First-principles data

crystal	space group	case	theory	result
Hf2Sn	I4/mmm	-	PBEsol	frequency of the lowest Γ-point optical mode (negative values denote imaginary frequencies) 145.8 cm⁻¹
Mg4Ta2O9	P6_3/m	-	r2SCAN+D3(BJ)-ATM	frequency of the lowest Γ-point optical mode (negative values denote imaginary frequencies) -151.2 cm⁻¹; average electronic part of the relative permittivity 3.503; long-wavelength index of refraction (isotropic average) 1.872; ne − no -0.117
SrTlB2O6	R-3	-	MACE-MPA-0 (machine-learned potential)	frequency of the lowest Γ-point optical mode (negative values denote imaginary frequencies) 80.06 cm⁻¹
AuMg3Zn2	Amm2	-	PBEsol	frequency of the lowest Γ-point optical mode (negative values denote imaginary frequencies) 75.25 cm⁻¹
ZnScIrPt	F-43m	-	PBEsol	frequency of the lowest Γ-point optical mode (negative values denote imaginary frequencies) 127.7 cm⁻¹; λe-ph 0.131; 300 K electron mean free path 24.31 nm
K2NiF4-type Ca2SiO4	-	+1% (100) biaxial strain	PET-OMat-S (machine-learned potential)	frequency of the lowest Γ-point optical mode (negative values denote imaginary frequencies) 192.8 cm⁻¹
CsRbBi2S4	C2	+2.4% shear strain between [100] and [010]	r2SCAN	frequency of the lowest Γ-point optical mode (negative values denote imaginary frequencies) 31.33 cm⁻¹
Ga6NP4As	P3m1	-	PET-OMAD-S (machine-learned potential)	frequency of the lowest Γ-point optical mode (negative values denote imaginary frequencies) 43.32 cm⁻¹
Ga5PAs4	I-4	-	PBEsol	frequency of the lowest Γ-point optical mode (negative values denote imaginary frequencies) 89.23 cm⁻¹
VZn2Ga	P4/mmm	-	PBEsol	frequency of the lowest Γ-point optical mode (negative values denote imaginary frequencies) 159.8 cm⁻¹; basal-plane resistivity due to electron-phonon scattering at room temperature 7.945 uOhm cm; phonon-limited resistivity along the c axis at room temperature 8.703 uOhm cm; λe-ph 0.109; 300 K electron mean free path 21.21 nm
In4Al3P4As3	R3m	-	PBEsol	frequency of the lowest Γ-point optical mode (negative values denote imaginary frequencies) 30.96 cm⁻¹; average κL at room temperature 18.16 W/m·K; in-plane (⊥ c) lattice thermal conductivity at room temperature 21.55 W/m·K; κL along the c axis at room temperature 11.37 W/m·K; isotopically pure lattice thermal conductivity κ_pure at room temperature, averaged over x, y and z 18.20 W/m·K
RbNaCdS2	I-4m2	-	PBEsol	frequency of the lowest Γ-point optical mode (negative values denote imaginary frequencies) 37.41 cm⁻¹; average electronic part of the relative permittivity 4.691; long-wavelength index of refraction (isotropic average) 2.166